First-principles data

r²SCAN predicts that Sc substituting for Hf in HfNbAlC in P-3m1 (12.5% Sc) has an electronic DOS in a window of about ±0.4 eV centered on the Fermi energy of 0.318 states/eV per atom. PBE gives a CsLaNF(11-20) slab in R3m, No. 160 (3.9 Å thick film) an ionisation energy of 2.19 eV.